{"formula": "NiSi₂P₃", "sg": "Cm", "case": "Imm2 ordered phase", "xc": "AM05", "near-Fermi-level density of states (DOS, window half-width ≈ 0.4 eV) [states/eV per atom]": 0.259}
{"formula": "MnIr4CuGa2", "sg": "P4/mmm", "xc": "PBEsol", "remark": "not the ground state", "magnetic moment per atom [μB/atom]": 0.42}
{"formula": "Mg-Ni-Ga compound MgNiGa", "sg": "I4mm", "xc": "r2SCAN", "near-Fermi-level density of states (DOS, window half-width ≈ 0.2 eV) [states/eV per atom]": 0.360, "mean magnitude of the group velocity on the Fermi surface [10⁵ m/s]": 6.137, "polycrystalline shear modulus in the Voigt-Reuss-Hill approximation [GPa]": 48.63, "Hill-averaged Young's modulus [GPa]": 123.6, "elastic stiffness c11 [GPa]": 134.5, "elastic stiffness c12 [GPa]": 92.11}
{"formula": "lead cadmium tin selenide (PbCdSn₂Se₄)", "sg": "Fmmm", "xc": "LDA", "near-Fermi-level density of states (DOS, window half-width ≈ 0.4 eV) [states/eV per atom]": 0.110}